Computed values

With revTPSS, we obtain for magnesium substituting for silicon (site 9 of 11) in GeSi11 (P3m1, trigonal) (site fraction 1/44) (remark: doubtful: it includes the strain energy of another functional's geometry) a substitution energy of 1.89 eV. With DFT (PBEsol), we obtain for S substituting for N (site 1 of 2) in TaNbN (P31m) (1 in 9) a substitution energy of 2.94 eV. With SevenNet-0 (machine-learned potential), we obtain for arsenic substituting for tellurium (next to 1 Mo and 2 W) in ordered W0.75Mo0.25SeTe (Pmm2, orthorhombic) (site fraction 1/8) (remark: doubtful: it includes the strain energy of another functional's geometry) a substitution energy of 0.39 eV. With vdW-DF-cx, we obtain for Al substituting for Si (5-fold site) in LaIrSi3 (I4mm) (1 in 15) (remark: doubtful: it includes the strain energy of another functional's geometry) a substitution energy of 0.37 eV. Calculations on gallium substituting for silicon (5-fold site) in LaRhSi3 (I4mm, tetragonal) (site fraction 1/15) with DFT (PBEsol) yield a substitution energy of 0.21 eV. Calculations on Br substituting for Se in Sn2S3Se (Imm2) (1 in 4) with revPBE (remark: doubtful: it includes the strain energy of another functional's geometry) yield a substitution energy of -0.20 eV. With DFT (PBE), we obtain for carbon substituting for nitrogen (site 3 of 4) in α-silicon nitride (P31c, trigonal) (site fraction 1/16) a substitution energy of 3.55 eV. Calculations on Sb substituting for Ge (next to 4 Ge) in SnGe3 (R3m) (under +0.5% of biaxial strain in the (0001) plane ({111} on the underlying cubic axes), 1 in 21) with MS2 (remark: doubtful: it includes the strain energy of another functional's geometry) yield a substitution energy of 0.60 eV. Calculations on tin substituting for gallium (site 2 of 2) in ordered In0.5Ga0.5Se0.75Te0.25 (P3m1, trigonal) (site fraction 1/8) with MACE-MPA-0+D3(BJ) (machine-learned potential) yield a substitution energy of 0.45 eV. Calculations on Sn substituting for In (next to 4 P) in In2Al3P4As (R3m) (1 in 8) with DFT (PBEsol) yield a substitution energy of 1.07 eV. With PW91, we obtain for Ni substituting for Ag in AgIn3 (P63/mmc) (1 in 6) (remark: doubtful: it includes the strain energy of another functional's geometry) a substitution energy of 0.37 eV. Calculations on nitrogen substituting for carbon (site 2 of 2) in 4H-silicon carbide (site fraction 1/16) with DFT (r2SCAN) (remark: doubtful: it includes the strain energy of another functional's geometry) yield a substitution energy of 0.22 eV. With DFT (PBEsol), we obtain for La substituting for Y in YB2C2 (P4/mbm) (1 in 8) a substitution energy of 0.39 eV. Calculations on chlorine substituting for sulfur (next to 1 Mo and 2 Ti) in TiMo2TaS8 (Pmm2, orthorhombic) (site fraction 1/32) with rev-vdW-DF2 (remark: doubtful: it includes the strain energy of another functional's geometry) yield a substitution energy of -0.93 eV. With PET-OMat-S+D3(BJ) (machine-learned potential), we obtain for iron substituting for aluminum (site 3 of 6) in low-temperature Mn4Al11 (site fraction 1/22) a substitution energy of 0.65 eV. With PET-OMAD-S (machine-learned potential), we obtain for zinc substituting for platinum in C15 CaPt2 (Fd-3m, cubic) (site fraction 1/16) a substitution energy of 0.19 eV.